SiH2I2_ads → SiHI2_ads + H_ads on silicon-terminated tetragonal MoSi2(112)
functional: harmonic transition-state theory on RPBE//rev-vdW-DF2
300 °C reverse rate constant per site at unit coverages, log10(k/s⁻¹): 0.0
log₁₀ of the surface reaction probability per collision from the gas phase at 300 °C: -8.6

reaction Mo(CH2CHCH2)Cp(CO)* → MoCp(CO)* + CH2CHCH2* on Mo(110)
functional: harmonic transition-state theory on r2SCAN+rVV10//rev-vdW-DF2
remark: the same calculation in rev-vdW-DF2 missed its lab check on barriers; close to its periodic image, so may depend on the cell's size
300 °C reverse rate constant per site at unit coverages, log10(k/s⁻¹): 4.2

the reaction Ta((CH3)3CN)(N(CH3)2)3* → Ta(CH3C(CH2)(CH3)N)(N(CH3)2)3* + H* on Al-terminated Al3Ta(110)
functional: harmonic transition-state theory on RPBE//rev-vdW-DF2
300 °C reverse rate constant per site at unit coverages, log10(k/s⁻¹): 2.2
log₁₀ of the surface reaction probability per collision from the gas phase at 300 °C: -25.6

bond scission of adsorbed CH3CCH2 that gives CH2CCH2* and H* on cobalt (0001)
functional: harmonic transition-state theory on rev-vdW-DF2
remark: this method missed its lab check on barriers; the program warned about an electronic state
300 °C reverse rate constant per site at unit coverages, log10(k/s⁻¹): 8.9

reaction SiH3SiHSiH3* → SiH3SiH* + SiH3* on Si/Ti-terminated C54-TiSi2(131) (axes a < b < c)
functional: harmonic transition-state theory on RPBE//rev-vdW-DF2
remark: an adsorbate has partly split; the saddle has no imaginary mode on a rigid slab; the barrier may be too low, as DFT didn't follow the whole path
300 °C reverse rate constant per site at unit coverages, log10(k/s⁻¹): 4.6

formation of Mo(CO)2* and N* from MoN(CO)2* on the Mo/N-terminated β-Mo2N(001) slab
functional: harmonic transition-state theory on RPBE//rev-vdW-DF2
remark: the surface itself rearranges; the barrier may be far too high, as the path may not begin at the reactant's lowest pose
300 °C reverse rate constant per site at unit coverages, log10(k/s⁻¹): -0.1

the reaction Co(acac)3* → Co(acac)2* + acac* on Al/Co-terminated CoAl(110), acac: acetylacetonate
functional: harmonic transition-state theory on RPBE//rev-vdW-DF2
remark: DFT didn't follow the whole path
300 °C reverse rate constant per site at unit coverages, log10(k/s⁻¹): 7.3
log₁₀ of the surface reaction probability per collision from the gas phase at 300 °C: -21.6

bond scission of adsorbed SiH2Cl2 that gives SiH2Cl* and Cl* on rhodium (111)
functional: harmonic transition-state theory on RPBE//rev-vdW-DF2
remark: it probably has a faster way to split; only an estimate, as no saddle converged; a reactant or product has no intact minimum
300 °C reverse rate constant per site at unit coverages, log10(k/s⁻¹): 3.1

reaction Ru(EtCp)2* → Ru(EtCp)* + (EtCp)* on Ru(10-15)
functional: harmonic transition-state theory on RPBE//rev-vdW-DF2
300 °C reverse rate constant per site at unit coverages, log10(k/s⁻¹): -9.2
log₁₀ of the surface reaction probability per collision from the gas phase at 300 °C: -6.2

Al(CH3)3* → Al(CH3)2* + CH3* on Al/Ir-terminated IrAl(110)
functional: harmonic transition-state theory on optB88-vdW//rev-vdW-DF2
remark: the same calculation in rev-vdW-DF2 missed its lab check on barriers; the path may not begin at the reactant's pose; no saddle was found on the path
300 °C reverse rate constant per site at unit coverages, log10(k/s⁻¹): 11.8
log₁₀ of the surface reaction probability per collision from the gas phase at 300 °C: 0.0

elementary step BBB* → B2* + B* at the Ni/Si-terminated (111) surface of NiSi
functional: harmonic transition-state theory on optB88-vdW//rev-vdW-DF2
remark: the same calculation in rev-vdW-DF2 missed its lab check on barriers; the saddle has no imaginary mode on a rigid slab; the barrier may be too low, as DFT didn't follow the whole path
300 °C reverse rate constant per site at unit coverages, log10(k/s⁻¹): 3.3

the reaction Ti(N(CH3)2)2Cl* + Al(CH3)3Cl* → Ti(N(CH3)2)2(CH3)Cl* + Al(CH3)2Cl* on Al-terminated γ-TiAl(110)
functional: harmonic transition-state theory on r2SCAN+rVV10//rev-vdW-DF2
remark: the same calculation in rev-vdW-DF2 missed its lab check on barriers; only an estimate, as no saddle converged; the slab's lower magnetic state isn't used
300 °C reverse rate constant per site at unit coverages, log10(k/s⁻¹): -5.2

CHCHCHCHC* → CHCHCH* + CHC* reaction on silicon-terminated PtSi(011) (axes b < a < c)
functional: harmonic transition-state theory on RPBE//rev-vdW-DF2
300 °C reverse rate constant per site at unit coverages, log10(k/s⁻¹): 1.4

reaction TaH3Cp2* → TaH3(Cp)* + (Cp)* on Si-terminated TaSi2(10-12)
functional: harmonic transition-state theory on optB88-vdW//rev-vdW-DF2
remark: the same calculation in rev-vdW-DF2 missed its lab check on barriers; the surface itself rearranges; it probably has a faster way to split; DFT didn't follow the whole path
300 °C reverse rate constant per site at unit coverages, log10(k/s⁻¹): -3.4

*CH2C → *CHC + *H on theta-CuAl2(001) (Al-terminated)
functional: harmonic transition-state theory on r2SCAN+rVV10//rev-vdW-DF2
remark: the same calculation in rev-vdW-DF2 missed its lab check on barriers; the surface itself rearranges
300 °C reverse rate constant per site at unit coverages, log10(k/s⁻¹): 8.4

reaction Ir(EtCp)(cod)* → Ir(cod)* + (EtCp)* on Ir(111), cod: 1,5-cyclooctadiene
functional: harmonic transition-state theory on RPBE//rev-vdW-DF2
remark: the saddle is mainly another motion than the bond's breaking
300 °C reverse rate constant per site at unit coverages, log10(k/s⁻¹): -12.9
log₁₀ of the surface reaction probability per collision from the gas phase at 300 °C: -18.6

elementary step AlH2Cl* → AlHCl* + H* at the Al/Rh-terminated (110) surface of RhAl
functional: harmonic transition-state theory on RPBE//rev-vdW-DF2
remark: a bond is so stretched that an adsorbate may be little more than its pieces; an earlier saddle may be higher
300 °C reverse rate constant per site at unit coverages, log10(k/s⁻¹): 11.8

the reaction W((CH3)3CN)* + O* → W(CH3C(CH2)(CH3)N)* + OH* on W(110)
functional: harmonic transition-state theory on r2SCAN+rVV10//rev-vdW-DF2
remark: the same calculation in rev-vdW-DF2 missed its lab check on barriers; the barrier may be far too high, as the path may not begin at the reactant's lowest pose
300 °C reverse rate constant per site at unit coverages, log10(k/s⁻¹): 3.6